DFT results

Calculations on Pd3SnSSe4 (P3m1, No. 156) with DFT-r2SCAN (remark: doubtful: it includes the strain energy of another functional's geometry) yield a ΔH_f of -0.29 eV/atom.
With vdW-DF3-opt2, we obtain for HgCd2S2Se (I4mm, No. 107) (remark: doubtful: it includes the strain energy of another functional's geometry) a ΔH_f of -0.39 eV/atom.
Calculations on AsSe2 (R-3m) with DFT (LDA) yield a ΔH_f of -0.03 eV/atom.
Calculations on TiSiO4 (P21, No. 4) with DFT-PBEsol yield a ΔH_f of -2.93 eV/atom.
With DFT-r2SCAN, we obtain for Pt2AgCu2In (P3m1, No. 156) (remark: doubtful: it includes the strain energy of another functional's geometry) a ΔH_f of -0.14 eV/atom.
Calculations on Os4O5 (Cmcm) with r²SCAN+rVV10 yield a ΔH_f of -0.23 eV/atom.
Calculations on HgSnS (P21/m, No. 11) with DFT-PBEsol yield a ΔH_f of -0.25 eV/atom.
With RPA@r²SCAN, we obtain for Ti3Ir2Cu (P-3m1, No. 164) a ΔH_f of -0.66 eV/atom.
With DFT-PBEsol, we obtain for Pd2CoIn (P4/mmm, No. 123) a ΔH_f of -0.15 eV/atom.
With WC, we obtain for MgZnSn2As4 (Aem2) (remark: doubtful: it includes the strain energy of another functional's geometry) a ΔH_f of -0.16 eV/atom.
With DFT-HSE06, we obtain for Ge3ZnS4 (R-3m, No. 166) a ΔH_f of -0.25 eV/atom.
With MS-PBEl, we obtain for Nb3TaCo4 (P4/mmm, No. 123) (remark: doubtful: it includes the strain energy of another functional's geometry) a ΔH_f of -0.24 eV/atom.
Calculations on ZrSe2O6 (P-3m1, No. 164) with DFT-r2SCAN (remark: doubtful: it includes the strain energy of another functional's geometry) yield a ΔH_f of -1.79 eV/atom. Measurements on ZrSe2O6 (phase not stated) find a formation enthalpy of -1609.5 kJ/mol (298.15 K, HF solution calorimetry).
Calculations on W2Nb2CN (P3m1) with OFR2 yield a ΔH_f of -0.40 eV/atom.
Calculations on In2GaN3 (P-4m2) with MS2 (remark: doubtful: it includes the strain energy of another functional's geometry) yield a ΔH_f of -0.10 eV/atom.
Calculations on FeMnPtAu5 (Pmm2) with DFT (LDA) (remark: doubtful: it includes the strain energy of another functional's geometry) yield a ΔH_f of 0.15 eV/atom.